crystal, symmetry, method, ΔEf [eV/atom]
WCrCN, P3m1, GGA-PBEsol, -0.39